Within RPBE ΔSCF on r2SCAN+rVV10 geometries, a surface Co atom (bonded to 9 Co, and to N of the adsorbate; 0.2 Å above the adsorbate-free surface's top heavy atom; one of 2 alike) beside intact adsorbed benzotriazole on bare Co(0001) (coverage 1.19 per nm²) (remark: its lab check passed, but had no case like this; about the mean of a spin-split line) is found to have a Co 2p3/2 relative binding energy (substrate line set to zero) of -0.15 eV.